With DFT (r2SCAN), we obtain for HfCoGe [Pnma] a maximum local moment m$_{max}$ of 1.01 μB, a magnetization of 0.24 T, a Fermi-level spin polarization magnitude of 16 % and a ferromagnetic stabilization energy relative to the lowest competing magnetic order of 7 meV per magnetic atom.
Calculations on Ag2ZnSnS4 [I-42m] with DFT (r2SCAN) yield a G of 18 GPa and a modulus of elasticity of 49 GPa.
Calculations on OSn$_3$Ti$_5$ [P6$_3$/mcm, hexagonal] with DFT-PBEsol yield a G of 75 GPa and a modulus of elasticity of 188 GPa.
Calculations on Ge$_3$STh$_4$ [I4/mmm, tetragonal] with r2SCAN, for the best-conducting or the mean polarisation (remark: above a zero of ε1 at 1.01 eV that is too damped to count) yield an energy of the first plasmon for the polarisation of highest conductivity or averaged over polarisations of 14.51 eV.
With DFT (r2SCAN), we obtain for CuZn2InSe4 [I-42m] a BTE-calculated LTC along the a axis at 300 K using r2SCAN of 8.26 W/m-K, a κ$_{ph}$(300 K) parallel to b from the Peierls–Boltzmann equation at the r²SCAN level of 8.26 W/m-K, a r2SCAN BTE lattice thermal conductivity along c at 300 K of 8.28 W/m-K, a phonon mean free path at which the normalized cumulative κ$_L$ reaches 0.5 (BTE with r2SCAN, T = 300 K) of 120.3 nm, an isotope-pure κ$_{ph}$ at T = 300 K, averaged over directions (BTE, r2SCAN) of 8.38 W/m-K and a τ$_{4ph}$⁻¹/τ$_{tot}$⁻¹ for heat-carrying modes (r2SCAN-BTE, T = 300 K) of 14.3 %.
With r2SCAN, from the Fermi surface, we obtain for Ni3PtGa4 [R3] a ⟨ħω_p⟩ of 3.10 eV.
With the Boltzmann equation for a metal (on r2SCAN's electron-phonon coupling, with PBEsol's spin-orbit correction), we obtain for C$_2$GaHf$_3$ [P6$_3$/mmc, hexagonal] a r2SCAN electron mean free path at 300 K, including any spin-orbit correction of 11.5 nm, a phonon-limited electrical resistivity at 300 K (r2SCAN, including any spin-orbit correction) of 22.18 μΩ cm, a line resistivity at 8 nm linewidth and 300 K (square cross-section, r2SCAN with any spin-orbit coupling correction) of 29.6 μΩ cm, a τ$_{Drude}$(300 K) of 15.2 fs, a resistivity along the most resistive direction divided by that along the least resistive (r²SCAN, any spin-orbit correction included) of 6.27 and a ρ$_{ph}$(300 K) along the best-conducting direction (r2SCAN, SOC-corrected where applicable) of 15.96 μΩ cm.
With r2SCAN+rVV10, we obtain for the GeSe$_2$(0001) surface [R$\bar{3}$m, rhombohedral] an ionization potential (IP) of 5.88 eV.
With QSGW with the vertex, we obtain for Al$_2$AsBi [P$\bar{4}$m2, tetragonal] a fundamental gap from vertex-corrected quasiparticle self-consistent GW of 1.10 eV and a minimum direct band gap from QSGW with vertex corrections of 1.10 eV.
Calculations on BZr [R$\bar{3}$m, rhombohedral] with anisotropic Eliashberg theory in r2SCAN yield an anisotropic Migdal–Eliashberg critical temperature T$_c$ (r²SCAN, SOC-corrected where applicable) of 0.0 K.
With r2SCAN+U, we obtain for Ni3O2(BO3) [Pbam] a bulk modulus K of 192 GPa.
Calculations on AgF$_6$Sn [P$\bar{1}$, triclinic] with DFT (r2SCAN) (remark: without scattering by spins) yield a BTE-calculated LTC along the a axis at 300 K using r2SCAN of 2.87 W/m-K, a κ$_{ph}$(300 K) parallel to b from the Peierls–Boltzmann equation at the r²SCAN level of 2.10 W/m-K, a r2SCAN BTE lattice thermal conductivity along c at 300 K of 3.44 W/m-K, an isotope-pure κ$_{ph}$ at T = 300 K, averaged over directions (BTE, r2SCAN) of 2.64 W/m-K and a phonon thermal conductivity κ$_{ph}$ in the direction where it is highest, from the Boltzmann equation with r2SCAN at 300 K of 3.51 W/m-K.